Calculated properties

Within r²SCAN+rVV10 with HSE06 band edges, Si on the Ga site in Al4GaSb5 [Imm2] is found to have a zero-phonon line energy E_ZPL for capture of a hole by the defect with charge -1 of 1.24 eV and a relaxation energy for hole capture in charge state -1 of 1.14 eV.
Within DD-RSH-CAM, a vacancy on the S sublattice in Cu2Ga2S3Se [C2] (site 4c at 0.25 0.24 0.25) (remark: further charges may be stable) is found to have a (−1/0) charge transition level above the VBM of 1.97 eV, a (−1/0) charge transition level below the CBM of 0.55 eV, a (−2/−1) charge transition level above the VBM of 2.14 eV and a (−2/−1) charge transition level below the CBM of 0.38 eV.
Within r²SCAN, the (201) surface of Sr3CaO4 [Cmmm] (ending in Sr3CaO4 over Sr3CaO4) is found to have a filled surface-state position with respect to the VB maximum of 0.23 eV, an unoccupied surface-state position below the conduction band edge of 0.53 eV and an average surface stress (fxx + fyy)/2 (positive in tension) of 1.8 N/m.
Within r²SCAN, a neutral vacancy on the Li sublattice in Ca3LiO6Os [R-3c] (Li-rich) is found to have an unrelaxed formation energy E_f of 3.63 eV.
Within r²SCAN+rVV10 with HSE06 band edges, a vacancy on the Ga sublattice in hexagonal GaTe (remark: further charges may be stable) is found to have a (−1/0) charge transition level above the VBM of 0.04 eV and a (−1/0) charge transition level below the CBM of 0.86 eV.
Within r²SCAN, a random alloy of Cu2Cd0.25Mn0.75SiS4 [Pmn21] is found to have a ΔE_mix of 0.9 meV per atom, an alloy interaction parameter of 0.039 eV per shared site, a net spin magnetization of 0.00 μB/atom, a volumetric mass density of 3.94 g/cc and an excess volume relative to Vegard's law of 0.0 %.
Within r²SCAN, the (111) surface of Zr2Ir6B [Fm-3m] (ending in ZrIr3 over B) is found to have an E_vac − EF of 5.22 eV.
Within r²SCAN, a (001)-oriented OsSSb surface [P21/c] (Sb-terminated, with S beneath) is found to have a γ_surf of 1.33 J m⁻².